DFT results

1. Cs2Rb2TlBr5 in C2: HSE12s (remark: doubtful) hole eff. mass (directional harmonic avg.) 1.438 mₑ
2. SnGeSi2O8 in Cmm2: DFT (LDA) hole eff. mass (directional harmonic avg.) 1.375 mₑ
3. BiCuSeTe in R-3m: DFT-PBEsol hole eff. mass (directional harmonic avg.) 0.200 mₑ
4. ordered Rb2Se0.5S2.5 in Cm: DFT-r2SCAN hole eff. mass (directional harmonic avg.) 2.854 mₑ
5. Al2TeSBr2 in P-1: DFT (LDA) hole eff. mass (directional harmonic avg.) 1.066 mₑ
6. HgI2Cl in P1: r²SCAN+D3(BJ) (remark: doubtful) hole eff. mass (directional harmonic avg.) 1.853 mₑ
7. BaSrCaF6 in Imm2: DFT-r2SCAN (remark: doubtful) hole eff. mass (directional harmonic avg.) 4.025 mₑ
8. PtSnS in Pca2_1: DFT (LDA) (remark: doubtful) hole eff. mass (directional harmonic avg.) 0.385 mₑ
9. La4C4SO3 in Cm: DFT-PBEsol (remark: doubtful) hole eff. mass (directional harmonic avg.) 1.728 mₑ
10. ordered CsSnBr0.25Cl2.75 in Pm: DFT-r2SCAN (remark: doubtful) hole eff. mass (directional harmonic avg.) 2.978 mₑ
11. RbKPb2S3 in Cm: DFT (LDA) (remark: doubtful) hole eff. mass (directional harmonic avg.) 1.290 mₑ
12. KZrPO5 in C2/c: DFT (LDA) (remark: doubtful) hole eff. mass (directional harmonic avg.) 0.863 mₑ
13. K2CaHfS4 in P2/m: vdW-DF2 hole eff. mass (directional harmonic avg.) 0.606 mₑ
14. CsKS in P4_2/mmc: GAM hole eff. mass (directional harmonic avg.) 2.320 mₑ, GH 4.67 GPa, Hill-averaged Young's modulus 12.69 GPa, C11 22.53 GPa, C12 13.72 GPa
15. ordered Cd0.5Hg0.25Zn0.25S in P-4m2: GLLB-SC hole eff. mass (directional harmonic avg.) 0.346 mₑ
16. LiYPtSi in F-43m: DFT (LDA) hole eff. mass (directional harmonic avg.) 0.303 mₑ, GH 42.64 GPa, Hill-averaged Young's modulus 114.7 GPa, C11 176.0 GPa, C12 96.98 GPa